tetragonal TaAg₈ (I4/mmm, no. 139), -1.6% (001) biaxial strain / PBEsol / V/N: 16.7 Å3/atom
rhombohedral CdAl₄Sb₄Se (R3m, no. 160), under uniaxial strain of -2.4% in the [112̄0] direction / HSE06 / V/N: 28.9 Å3/atom
rhombohedral RaSnH₆ (R3̄, no. 148) / PET-MAD-S 1.6+D3(BJ) (machine-learned potential) / V/N: 14.0 Å3/atom
monoclinic SnGe₄Si₇ (Cm, no. 8) / PBEsol / V/N: 21.9 Å3/atom